DFT results

| Compound | Method | Remark | Result |
|---|---|---|---|
| Mo₂C on ZnSe(110) | r²SCAN | - | interface energy E_int 1.90 J/m^2 |
| Fm-3m VH2(111) on Pn-3m Cu2O(111) | r2SCAN+rVV10 | this method failed a lab check: work of separation | ideal work of separation 1.76 J/m^2 |
| Cmce Bi2TeO6(010) on Pnma GeSe(001) | r2SCAN+rVV10 with HSE06 band edges | - | valence-band edge of Bi₂TeO₆ above that of GeSe -2.14 eV; conduction-band edge of Bi₂TeO₆ above that of GeSe -0.51 eV |
| Mg₃NF₃(100)/RbSmS₂(0001) interface | r2SCAN+rVV10 with HSE06 band edges | 4f levels left out | valence-band edge of Mg₃NF₃ above that of RbSmS₂ -1.85 eV; conduction-band edge of Mg₃NF₃ above that of RbSmS₂ 0.54 eV |
| Ti₃AlC(110)/trigonal SiO₂(011̄1) | r2SCAN+rVV10 | - | d_min (film–substrate) 1.95 Å |
| Ni₂Si on InP(100) | r²SCAN | - | interface energy E_int 1.15 J/m^2 |
| HfSiO₄ covered by crystalline Nb₃TiN₄ | r²SCAN | a learned potential made the glass; this method failed its lab check | EWF 3.897 eV |
| Sc₃RuC₄ on diamond(111) | r²SCAN | - | interface energy E_int 2.56 J/m^2 |
| BaSi on ZnO(10-10) | r2SCAN with HSE06 band edges | this method failed its lab check | n-SBH -0.05 eV; p-SBH 2.55 eV |
| Rh(100)/NiO(100) Schottky contact | r2SCAN+rVV10 with HSE06 band edges | this method failed a lab check: a barrier's change between two metals on one substrate | n-SBH 2.73 eV; p-SBH 1.89 eV |
| Al₂O₃ covered by largely disordered NiTa, with 7 interfacial O atoms per nm² | r²SCAN | a learned potential made the glass | Φm of the separated electrode 4.545 eV |
| Ru(0001)/BeO(101̄0) interface | r2SCAN+rVV10 with HSE06 band edges | - | n-SBH 5.46 eV |